{"compound": "GeSc2Te4", "space_group": "I-4m2", "method": "LAK", "remark": "doubtful: it includes the strain energy of another functional's geometry", "ΔH_f [eV per atom]": -0.73}
{"compound": "Mn1 O3 Pb1", "space_group": "R3c, No. 161", "method": "DFT-r2SCAN", "remark": "not the ground state; doubtful: it includes the strain energy of another functional's geometry", "ΔH_f [eV per atom]": -1.70}